Calculated properties

When a (10-11)-oriented surface of hexagonal MnGe (manganese monogermanide) (space group P6/mmm, No. 191) (slab thickness = 10.8 Å) is calculated with LDA (remark: doubtful: it includes the strain energy of another functional's geometry), the surface formation energy is 2.51 J/m2.

When the (100) orthorhombic PtTa surface (space group Pmma, No. 51) (slab thickness = 16.1 Å) is calculated with r²SCAN, the surface formation energy is 2.38 J/m2.

When the (010) orthorhombic SnCu2Te3 surface (space group Imm2, No. 44) (slab thickness = 19.3 Å) is calculated with HSE06 (remark: doubtful: it includes the strain energy of another functional's geometry), the surface formation energy is 0.23 J/m2.

When the (10-11) surface of ilmenite-type MgGeO3 (space group R-3) (8.2 Å film) is calculated with HSE06, the surface formation energy is 1.70 J/m2.

When the (11-20) surface of NaGdSe2 (space group R-3m) (6.2 Å film) is calculated with HSEsol (remark: doubtful: it includes the strain energy of another functional's geometry), the surface formation energy is 0.89 J/m2.

We ran r²SCAN on the (001) β-sodium borohydride surface (space group P4_2/nmc, No. 137) (slab thickness = 11.6 Å) and found that its surface formation energy is 0.19 J/m2.

When the (10-10) surface of Ca4RhAg3 (space group R-3m) (5.8 Å film) is calculated with PET-OMAD-S (machine-learned potential), the surface formation energy is 0.69 J/m2.

We ran GGA-PBEsol on the (100) tetragonal NaRbO surface (space group P4/nmm, No. 129) (slab thickness = 10.1 Å) and found that its surface formation energy is 0.38 J/m2.

When the (0001) hexagonal Zn3Mo surface (space group P6_3/mmc, No. 194) (slab thickness = 15.5 Å) is calculated with r2SCAN+D3(BJ)-ATM, the surface formation energy is 2.07 J/m2.

We ran LDA on the (100) tetragonal Al2Au2Zr surface (space group P4/nmm, No. 129) (slab thickness = 8.1 Å) (remark: doubtful: it includes the strain energy of another functional's geometry) and found that its surface formation energy is 1.67 J/m2.

We ran SevenNet-0 (machine-learned potential) on the (100) surface of CeNiSb2 (space group P4/nmm) (13.0 Å film) and found that its surface formation energy is 0.63 J/m2.

We ran HSE06 on the (001) tetragonal CuCo8 surface (space group I4/mmm, No. 139) (slab thickness = 7.0 Å) (remark: doubtful: it includes the strain energy of another functional's geometry) and found that its surface formation energy is 1.60 J/m2.

We ran PET-MAD-S 1.6 (machine-learned potential) on the (10-10) surface of Ti2TaZn6 (space group P6/mmm) (6.3 Å film) and found that its surface formation energy is 1.70 J/m2.

When the (100) surface of SrPd2GaSi (space group P4/nmm) (6.4 Å film) is calculated with GGA-PBEsol, the surface formation energy is 1.04 J/m2.

When the (100) tetragonal Al2Rh2Ca surface (space group P4/mbm, No. 127) (slab thickness = 11.1 Å) is calculated with HSE06 (remark: doubtful: it includes the strain energy of another functional's geometry), the surface formation energy is 1.85 J/m2.

When the (110) monoclinic In2Ni2Ca surface (space group C2/m, No. 12) (slab thickness = 11.1 Å) is calculated with r2SCAN+rVV10, the surface formation energy is 1.27 J/m2.